At the PBEsol on HSE06 geometries level, the Lu-Al pair (Lu_Hf–Al_Hf) in monoclinic hafnium(IV) oxide (charge -1, spin 1/2, about C1 symmetry, nucleus: Al with 6 O at 1.85 to 2.16 Å, part of the defect, 1.89 Å from the atom with the most spin) (remark: this charge is never the stable one) shows a ²⁷Al C_Q of -3.50 MHz and a site spin magnetisation (Voronoi-cell integration) of -0.004 electrons. At the LAK on r2SCAN geometries level, a Zn atom (bonded to 4 O; 3.53 Å from the defect) at an O vacancy (charge +2; the missing O was bonded to 1 Ga and 2 Zn; nearest metals Zn at 1.7 Å, Ga at 2.6 Å, Zn at 3.1 Å, Zn at 3.2 Å and Ga at 3.3 Å) in amorphous Ga-Zn oxide (Ga:Zn = 1:2) (remark: such values missed their lab check; a learned potential made the glass) shows a C_Q (e²qQ/h) of ⁶⁷Zn of 27.3 MHz. At the DFT (PBEsol) level, a Mn-on-In substitution in ZnInGaO4 (IGZO) (space group R3m, No. 160) (ordered cell, defect charge +1, 2S = 3) (remark: its small supercell probably lowers the symmetry) shows an on-site spring constant k_min of manganese in the most compliant direction of 17.6 eV/Å², a Mn self-force constant in the principal direction of intermediate stiffness of 22.1 eV/Å² and a maximum principal value of the onsite force-constant tensor Φ_ii of the manganese atom of 22.1 eV/Å². At the r2SCAN+rVV10//rev-vdW-DF2 level, Al(iPr-amd)I2 adsorbed on Al-terminated Ni2Al3(10-11) (iPr-amd: N,N'-diisopropylacetamidinate) (remark: the same calculation in rev-vdW-DF2 missed its lab check on binding energies; some starts fell apart, so it may be short-lived) shows a ΔG_ads (harmonic approximation, 200 °C, 10 Pa) of -0.53 eV, a ΔG_ads (harmonic approximation, 300 °C, 10 Pa) of -0.18 eV and a ΔG_ads (harmonic approximation, 400 °C, 10 Pa) of 0.16 eV. According to HSE06 on r2SCAN geometries, an O atom (bonded to 2 In and 2 Zn; 3.10 Å from the defect) at interstitial H (charge -1; as a hydroxyl; nearest metals Zn at 2.5 Å, Ga at 2.7 Å, Zn at 2.7 Å, In at 2.9 Å and In at 2.9 Å) in amorphous indium gallium zinc oxide with an atomic ratio of In:Ga:Zn = 2:1:3 (remark: such values missed their lab check; a learned potential made the glass; it may ionize in a larger cell; metals trap two of the electrons, and in HSE06 such forms are almost never as stable as charge +1; includes a lasting rearrangement of the glass) has a ¹⁷O QCC (C_Q) of -2.56 MHz. According to HSE06 ΔSCF on r2SCAN+rVV10 geometries, a Si atom (bonded to H and 3 Cl, and to 2 O of the surface) of intact adsorbed SiHCl3 on (-111)-oriented monoclinic ZrO2 after surface hydroxylation (4.5 × 10¹⁴ OH/cm² in bridging sites) (surface coverage 0.75 nm⁻²) (remark: not checked against measurements; at best metastable, as a reacted form is lower; a bond of the surface opens) has a shift in silicon 2p3/2 binding energy from that of silicon bonded to H and 3 Cl in SiHCl3 vapour of -2.65 eV. According to LAK on r2SCAN geometries, an O atom (bonded to 2 In and 1 Ga at 1.83 to 2.20 Å) in amorphous indium gallium zinc oxide with an atomic ratio of In:Ga:Zn = 1:3:2 (sample 8, generated by quenching, no defect introduced) (remark: such values missed their lab check; a learned potential made the glass) has a ¹⁷O QCC (C_Q) of 3.17 MHz. According to RPBE//rev-vdW-DF2, N2H4* → NH2NH* + H* on Mo(110) precovered with 12.5 CO/nm² (slab cell with a surface area of 1.12 nm²) (remark: any barrier to entering the layer is left out) has an E_a,app (from the gas-phase reactant) of 1.54 eV.